DFT results

SnSiGe2(100) in Pmn21, orthorhombic, H-terminated 10.3 Å slab; DFT-PBE; electron affinity 3.56 eV
Ga3N2As(100) in Imm2, orthorhombic, 6.9 Å thick film; DFT-PBEsol; electron affinity 3.98 eV
1T-SnSe2, two-dimensional crystal, 2L; PBEsol+D3; electron affinity 5.41 eV [experiment: SnSe2 (P-3m1): electron affinity = 5.18 eV (n-type)]
InAlN2(11-20) in P3m1, trigonal, 5.0 Å thick film; DFT-PBEsol; electron affinity 4.46 eV
SrZrO3(100) in Pnma, orthorhombic, 8.8 Å thick film; DFT-PBE; electron affinity 2.21 eV
ScInO3 in C2/m, (100) surface, 11.5 Å film; DFT (LDA); electron affinity 4.81 eV
ZnCdTe2(110) in I-42d, tetragonal, 8.9 Å thick film; PBE0@PBE; electron affinity 3.00 eV
Pb2STe(11-20) in R-3m, rhombohedral, 8.9 Å thick film; DFT-r2SCAN; electron affinity 3.40 eV